Computed values

Calculations on Sr4CuAg3Zn2 (Cm) (+2% biaxial strain in the (001) plane, other dimensions held) with PET-OMat-S (machine-learned potential) yield an energy relative to the unstrained cell of 4.136 meV/atom and a mean in-plane stress, positive in tension of 1.185 GPa.

Calculations on GaAl2P3 (P3m1) (-0.8% uniaxial strain along [0001]) with r²SCAN yield an energy relative to the unstrained cell of 0.711 meV/atom and a uniaxial stress, positive in tension of -1.351 GPa.

With PET-OMat-S+D3(BJ) (machine-learned potential), we obtain for PbCd3S4 (Pm) (+1.5% biaxial strain in the (001) plane) an energy relative to the unstrained cell of 2.229 meV/atom and a mean in-plane stress, positive in tension of 0.945 GPa.

With PET-OMat-S+D3(BJ) (machine-learned potential), we obtain for Ga6AlAs6Sb (R3m) (+3% biaxial strain in the (11-20) plane) an energy relative to the unstrained cell of 17.49 meV/atom and a mean in-plane stress, positive in tension of 3.789 GPa.

With SevenNet-0 (machine-learned potential), we obtain for D022 NbAl3 (I4/mmm) (+0.75% shear strain between [100] and [001]) an energy relative to the unstrained cell of 0.070 meV/atom and a shear stress of 0.184 GPa.

With HSE06, we obtain for Ti3Al (P63/mmc) (-1% biaxial strain in the (11-20) plane) an energy relative to the unstrained cell of 2.029 meV/atom and a mean in-plane stress, positive in tension of -2.028 GPa.

With PET-OMAD-S (machine-learned potential), we obtain for In3BN2P2 (P3m1) (-3.6% biaxial strain in the (0001) plane) an energy relative to the unstrained cell of 25.26 meV/atom and a mean in-plane stress, positive in tension of -6.830 GPa.

Calculations on Zr3As4 (I-43d) (-2.4% uniaxial strain along [001]) with SevenNet-0 (machine-learned potential) yield an energy relative to the unstrained cell of 3.204 meV/atom and a uniaxial stress, positive in tension of -2.304 GPa.